Computed values

According to r²SCAN+rVV10, ZrGeO3 [R-3] has a ΔEf of -2.58 eV atom⁻¹.